Simulation summary

[r²SCAN] Ir in Fm-3m, substitutional Pd on the Ir site at the (111) intrinsic stacking fault: Bader charge of Pd at the site nearest the fault plane = 0.04 e, d_NN(Pd), site closest to fault plane = 2.737 Å, Q_Bader(Pd), far from the fault = 0.05 e, distance between Pd and its closest neighboring atom, far from the fault = 2.74 Å, relaxation volume at a bulk-like site far from the fault plane = 0.5 Å^3
[r²SCAN] AlNi in Pm-3m, palladium on an aluminum site at an antiphase domain boundary lying on (110), 1/2[1-11] shift, after a sideways translation away from the ideal geometry: Bader charge of Pd at the site nearest the fault plane = -1.09 e, d_NN(Pd), site closest to fault plane = 2.575 Å, Q_Bader(Pd), far from the fault = -0.84 e, distance between Pd and its closest neighboring atom, far from the fault = 2.595 Å, relaxation volume at a bulk-like site far from the fault plane = 2.3 Å^3